Computed values

Nb6GaGe in No. 200 by LDA (remark: doubtful: it includes the strain energy of another functional's geometry) => mixing enthalpy with respect to Pm-3n Nb3Ge and Pm-3n Nb3Ga -0.729 meV per atom